{"compound": "VCdI4", "space_group": "C2/m", "method": "r2SCAN+D3(BJ)", "remark": "without LO-TO splitting", "highest optical phonon frequency at Γ [cm^-1]": 201}
{"compound": "HgBeZn2S2Se2", "space_group": "P2", "method": "DFT-HSE06", "remark": "without LO-TO splitting", "highest optical phonon frequency at Γ [cm^-1]": 468}
{"compound": "Li2CsI3", "space_group": "P-4m2", "system": "pressurized to 4 GPa", "method": "DFT-r2SCAN", "remark": "without LO-TO splitting", "highest optical phonon frequency at Γ [cm^-1]": 394}
{"compound": "PbCd2ZnSe4", "space_group": "Pm", "system": "-1.2% biaxial strain in the (001) plane", "method": "DFT-HSE06", "remark": "without LO-TO splitting", "highest optical phonon frequency at Γ [cm^-1]": 208}